Simulation summary

* monoclinic Co₃Fe₃Mn₂Hf₄ (space group C2/m, No. 12): r2SCAN electronic density of states near the Fermi level (within about 0.4 eV) 0.664 states/eV per atom, spin polarization near the Fermi level -18.69 %, max. atomic spin moment ms 2.583 Bohr magnetons
* orthorhombic Sn₃Cu₆AgNi₂ (space group Imm2, No. 44): SG4 electronic density of states near the Fermi level (within about 0.4 eV) 0.400 states/eV per atom
* rhombohedral TiHf₃Se₈ (space group R3̄m, No. 166), at 4.5 GPa: vdW-DF2 electronic density of states near the Fermi level (within about 0.4 eV) 0.193 states/eV per atom
* tetragonal CoCuC₄N₄Se₄ (space group I4̄, No. 82): r2SCAN electronic density of states near the Fermi level (within about 0.4 eV) 0.425 states/eV per atom, spin polarization near the Fermi level -36.79 %, max. atomic spin moment ms 2.611 Bohr magnetons